First-principles data

Zr5Ir6In (Immm) / DFT (r2SCAN) / n(In 5p) per atom summed over filled states 2.4 / E_F-referenced center of mass of the occupied In 5p partial DOS -4.02 eV